Calculated properties

According to r²SCAN, cubic YNi2 (space group Fd-3m) has an elastic constant (C11) of 180 GPa, an elastic constant (C12) of 103 GPa and an elastic constant (C44) of 60.8 GPa.